Compound; Space group; Method; Modulus of rigidity (G) [GPa]; Elastic modulus [GPa]; Poisson's ratio; ρ [g/cm3]; K [GPa]; Elastic anisotropy index Aᵁ
C₁₆H₂₂CdN₄O₈; #2; r2SCAN+rVV10; 9.1; 24.3; 0.34; 1.82; 23.2; 4.6